Crystal, Case, Functional, Remark, Relative stacking energy ΔE (reference: AcBbA BcCaB) [meV per unit cell], vdW gap d_vdW (atomic plane to atomic plane) [angstrom]
a bilayer of α-In2Se3-type In2S3 (fourfold side down) on α-In2Se3-type In2S3 (fourfold side up) midway between AcBbA BcCaB and AcBbA CaAbC stacking, "at -4% biaxial strain, sites lettered from the bottom, anions in capitals", rev-vdW-DF2, "not checked against measurements; a layer's own planes slip at some shifts, so it may keep its form only by symmetry", 15.12, 3.121